{"formula": "Be2SnSiAs4", "sg": "I-4, tetragonal", "xc": "DFT (r2SCAN)", "remark": "signs depend on the cell's orientation", "piezoelectric tensor component e14 [C/m²]": -0.11, "piezoelectric tensor component e15 [C/m²]": -0.02, "piezoelectric tensor component e31 [C/m²]": -0.04, "piezoelectric tensor component e36 [C/m²]": -0.10}
{"formula": "WMo3Se4S4", "sg": "P3m1, trigonal", "xc": "r²SCAN+rVV10 and r²SCAN", "remark": "signs depend on the cell's orientation", "piezoelectric tensor component e15 [C/m²]": 0.00, "piezoelectric tensor component e22 [C/m²]": 0.04, "piezoelectric tensor component e31 [C/m²]": 0.00, "piezoelectric tensor component e33 [C/m²]": 0.00}
{"formula": "In2CrVO6", "sg": "R3", "xc": "r²SCAN+U and HSE06", "remark": "signs depend on the cell's orientation", "piezoelectric tensor component e11 [C/m²]": -0.49, "piezoelectric tensor component e14 [C/m²]": 0.30, "piezoelectric tensor component e15 [C/m²]": -0.67, "piezoelectric tensor component e22 [C/m²]": -0.50, "piezoelectric tensor component e31 [C/m²]": 0.14, "piezoelectric tensor component e33 [C/m²]": 1.52}
{"formula": "GaSe2", "sg": "P1, triclinic", "xc": "r²SCAN+rVV10 and r²SCAN", "remark": "signs depend on the cell's orientation", "piezoelectric tensor component e11 [C/m²]": -0.07, "piezoelectric tensor component e12 [C/m²]": 0.17, "piezoelectric tensor component e13 [C/m²]": 0.01, "piezoelectric tensor component e14 [C/m²]": 0.03, "piezoelectric tensor component e15 [C/m²]": -0.08, "piezoelectric tensor component e16 [C/m²]": 0.14}
{"formula": "Zn4B6O13", "sg": "I-43m", "xc": "DFT (r2SCAN)", "remark": "signs depend on the cell's orientation", "piezoelectric tensor component e14 [C/m²]": -0.16}
{"formula": "CaAg2F8", "sg": "I422", "xc": "DFT (r2SCAN)", "remark": "signs depend on the cell's orientation", "piezoelectric tensor component e14 [C/m²]": -0.03}
{"formula": "Ag2HgGeTeS3", "sg": "Cm, monoclinic", "xc": "r²SCAN+rVV10 and r²SCAN", "remark": "signs depend on the cell's orientation", "piezoelectric tensor component e31 [C/m²]": 0.27, "piezoelectric tensor component e32 [C/m²]": 0.02, "piezoelectric tensor component e33 [C/m²]": 0.12, "piezoelectric tensor component e35 [C/m²]": -0.01}
{"formula": "Sc2AlMoO6", "sg": "R3, rhombohedral", "xc": "r²SCAN+U and HSE06", "remark": "signs depend on the cell's orientation", "piezoelectric tensor component e11 [C/m²]": 0.01, "piezoelectric tensor component e14 [C/m²]": -0.04, "piezoelectric tensor component e15 [C/m²]": -0.23, "piezoelectric tensor component e22 [C/m²]": -0.20, "piezoelectric tensor component e31 [C/m²]": 0.07, "piezoelectric tensor component e33 [C/m²]": 0.93}